compound; symmetry; case; method; work function [eV]; observed
Al4CuRh3(110) surface; P4/mmm; -; r2SCAN meta-GGA; 4.8; -
hexagonal Fe3Sn(11-20) surface; -; -; r2SCAN meta-GGA; 4.2; -
Cr3TeSe2; R-3m; (01-18) surface; r2SCAN+rVV10; 4.2; -
La2Th3(015) surface; Immm; -; r2SCAN+rVV10; 3.5; -
HfFeP; Pnma; (013) surface, no spin; DFT (PBEsol); 4.0; -
Sc2VFe3; P63/mmc; (10-11) surface; r2SCAN meta-GGA; 3.2; -
LaMn2B6; Immm; (301) surface; r2SCAN meta-GGA; 3.6; -
cubic perovskite CoO3Sr(210) surface; Pm-3m; -; r2SCAN meta-GGA; 5.0; -
BCoNi(131) surface; Fmmm; -; r2SCAN meta-GGA; 5.1; -
FeRu3; P63/mmc; (0001) surface; r2SCAN meta-GGA; 4.9; -
Ba3Ge2Sn4(10-13) surface; P-3m1; -; r2SCAN meta-GGA; 3.3; -
KNbSe2(10-1) surface; P2_1/m; -; r2SCAN+rVV10; 3.2; -
1T-NbTe2(0001) surface; -; -; r2SCAN+rVV10; 4.8; -
AgBi2Cd2Na3O(011) surface; Immm; -; r2SCAN meta-GGA; 3.7; -
AlFe3Mn(011) surface; P2_1/c; -; r2SCAN meta-GGA; 4.0; -
BCr(131) surface; Cmcm; -; r2SCAN meta-GGA; 4.2; BCr (Cmcm): work function = 3 eV (thermionic emission)
AlFe2Ir4Mg(101) surface; I4_1/amd; -; r2SCAN meta-GGA; 4.3; -
OZr3(111) surface; Cmmm; -; r2SCAN meta-GGA; 3.5; -
KTe2Ti(11-23) surface; R-3m; -; r2SCAN meta-GGA; 3.3; -
FeGa7Pd2(211) surface; I4/mmm; -; r2SCAN meta-GGA; 4.3; -
BIr(11-21) surface; P-6m2; -; r2SCAN meta-GGA; 5.0; -
CuNi2(01-12) surface; P-3m1; -; r2SCAN meta-GGA; 4.5; -
Co3MnSc2(11-22) surface; P6_3/mmc; -; r2SCAN+rVV10; 3.8; -
BeCo2(203) surface; Pnma; -; r2SCAN meta-GGA; 4.3; -